Calculated properties

r2SCAN+rVV10 run on Li3Ba2HgSb4 [P-4m2] finished: position of the reflectivity dip = 740 nm, dip reflectivity R_dip = 30 %
DFT (r2SCAN) run on CrMnRhZn [F-43m] finished: position of the reflectivity dip = 460 nm, dip reflectivity R_dip = 41 %
DFT (r2SCAN) run on V4InGeC2 [P-6m2] finished: position of the reflectivity dip = 720 nm, dip reflectivity R_dip = 48 %
DFT (r2SCAN) run on Y5ScRh6 [Cmmm] finished: position of the reflectivity dip = 460 nm, dip reflectivity R_dip = 30 %
DFT (r2SCAN) run on Sc6Ga2CN [Fm-3m] finished: position of the reflectivity dip = 540 nm, dip reflectivity R_dip = 44 %
DFT (r2SCAN) run on Sr2CuIO6 [I4/m] finished: position of the reflectivity dip = 440 nm, dip reflectivity R_dip = 5 %
DFT (r2SCAN) run on LaScIn [P4/nmm] finished: position of the reflectivity dip = 520 nm, dip reflectivity R_dip = 46 %
DFT (r2SCAN) run on BaAu2Zn2In [P-3m1] finished: position of the reflectivity dip = 530 nm, dip reflectivity R_dip = 62 %
DFT (r2SCAN) run on Mg2RhTe [Cmcm] finished: position of the reflectivity dip = 500 nm, dip reflectivity R_dip = 32 %
DFT (r2SCAN) run on LaPt3Al2 [P6/mmm] finished: position of the reflectivity dip = 510 nm, dip reflectivity R_dip = 51 %
DFT (r2SCAN) run on tungsten monohydride [P63/mmc] finished: position of the reflectivity dip = 610 nm, dip reflectivity R_dip = 47 %
DFT (r2SCAN) run on Mg2GaBi [P4/mmm] finished: position of the reflectivity dip = 610 nm, dip reflectivity R_dip = 61 %
r2SCAN+U run on Sr4NiFe3O12 [Im-3m] finished: position of the reflectivity dip = 610 nm, dip reflectivity R_dip = 19 %
DFT (r2SCAN) run on Mg2RhGeSi [C2/m] finished: position of the reflectivity dip = 530 nm, dip reflectivity R_dip = 44 %
DFT (r2SCAN) run on SrPd2GaGe [P4/nmm] finished: position of the reflectivity dip = 400 nm, dip reflectivity R_dip = 32 %
DFT (r2SCAN) run on Zr6CuBi2 [P-62m] finished: position of the reflectivity dip = 670 nm, dip reflectivity R_dip = 49 %